Al3PtIrW3 [P3]
functional: PBEsol
mean atomic volume: 15.0 Å³/atom

HfAgScSe4 [Imma]
functional: HSE06
mean atomic volume: 25.1 Å³/atom

GaBiO4 [Cmmm]
functional: r²SCAN
mean atomic volume: 11.8 Å³/atom

Ti2V2ZnAlC2 [Imm2]
functional: MACE-MPA-0 (machine-learned potential)
mean atomic volume: 13.0 Å³/atom